Calculated properties

binary-encounter-Bethe (BEB) theory on G0W0 levels//ωB97X-D3(BJ) gives gaseous Ru(CO)4(NMe3) (name: tetracarbonyl(trimethylamine)ruthenium) (remark: not checked against measurements) a peak total electron-impact ionization cross section of 29.8 Å² and an electron energy at the peak of the ionization cross section of 82 eV.

r²SCAN molecular dynamics gives the recoil ejection of C from the surface of 4H-SiC(0001):H, one H per outermost Si atom (one trajectory, C atom with 4 C-Si bonds to the surface, 2.10 Å down from the highest atom, given 19.69 eV at 25° from the outward surface normal, random unshadowed azimuth, cell area 0.98 nm², T = 0 K) a greatest force pulling the C back of 5.76 eV/Å, a rise of the C at the greatest force of 1.68 Å, an angle of its flight from the normal (as the C comes clear) of 25 degrees, a kinetic energy of its lateral motion (as the C comes clear) of 0.11 eV, a kinetic energy of the slab (as the C comes clear) of 3.13 eV and a largest displacement in the slab (as the C comes clear) of 0.97 Å.